Calculated properties

Compound & Space group & Theory & ion-clamped dielectric constant (r²SCAN) \\
\hline
La$_3$InTe$_6$ & Cmc2$_1$ & r²SCAN & 8.50 \\
Tl$_3$TaS$_4$ & I$\bar{4}$3m & r²SCAN & 6.11 \\
Ag2InBS4 & I-4 & r²SCAN & 6.84 \\
Ga$_2$Se$_5$ & C2/m & r²SCAN & 8.78 \\
MgAl$_2$Te$_2$S$_2$ & R$\bar{3}$m & r²SCAN & 5.66 \\
Mg$_4$Te$_3$Se & P$\bar{4}$m2 & r²SCAN & 4.83 \\
Mg$_5$(AsO$_4$)$_3$F & P6$_3$/m & r²SCAN & 2.87 \\
ErVO4 & I41/a & r²SCAN & 4.67 \\